[DFT-r2SCAN] NiPdSb (space group P4/nmm): permittivity at 633 nm (ε1) = -5.8, permittivity at 633 nm (ε2) = 11
[DFT-r2SCAN] Ba2AgZn4In3 (space group P-4m2): permittivity at 633 nm (ε1) = -7.9, permittivity at 633 nm (ε2) = 20
[r²SCAN+rVV10] ScTe4Zr2 (space group C2/m, No. 12): permittivity at 633 nm (ε1) = 7.8, permittivity at 633 nm (ε2) = 7.2
[DFT-r2SCAN] Al3Mg3RhSi2 (space group P-62m, No. 189): permittivity at 633 nm (ε1) = 5.3, permittivity at 633 nm (ε2) = 24
[DFT-r2SCAN] AlV4Zn (space group P4/mmm, No. 123): permittivity at 633 nm (ε1) = 5.8, permittivity at 633 nm (ε2) = 28
[DFT-r2SCAN] NiRh4SnZn2 (space group P4/mmm, No. 123): permittivity at 633 nm (ε1) = -1.6, permittivity at 633 nm (ε2) = 25
[DFT-r2SCAN] C3Ta2Y2 (space group C2/m, No. 12): permittivity at 633 nm (ε1) = 2.4, permittivity at 633 nm (ε2) = 15
[r²SCAN+rVV10] Au2BaSbSn (space group I-4m2, No. 119): permittivity at 633 nm (ε1) = -6.2, permittivity at 633 nm (ε2) = 9.8
[DFT-r2SCAN] Al4CaPd2 (space group P42/mnm, No. 136): permittivity at 633 nm (ε1) = -11, permittivity at 633 nm (ε2) = 20
[DFT-r2SCAN] GaMgZn (space group P-6m2, No. 187): permittivity at 633 nm (ε1) = 9.8, permittivity at 633 nm (ε2) = 55
[DFT-r2SCAN] AcHSn (space group Cmcm, No. 63): permittivity at 633 nm (ε1) = 8.6, permittivity at 633 nm (ε2) = 15
[DFT-r2SCAN] Ba2YTiO6 (space group Fm-3m): permittivity at 633 nm (ε1) = 3.3, permittivity at 633 nm (ε2) = 0.79